First-principles data

Phosphorus on the antimony site (P_{Sb}) in cobalt zinc antimonide (CoZnSb) in F-43m, cubic (1 out of 8) was studied in PET-MAD-S 1.6 (machine-learned potential), where its ΔE_sub equals -0.48 eV. ordered Ga0.25Al0.75As0.5Sb0.5 in Cm, monoclinic was studied in DFT (LDA), where its m_e* equals 0.10 m0. W substituting for Mo in TaMoSi2C4 in P3m1 (1 in 4) was studied in DFT-r2SCAN, where its ΔE_sub equals 0.00 eV. Ga substituting for Ge (next to 1 C) in Ge5Si9C2 in Pmm2 (1 in 20) was studied in r2SCAN+SOC, where its density of states within about 0.4 eV of the Fermi energy equals 0.075 states/eV per atom.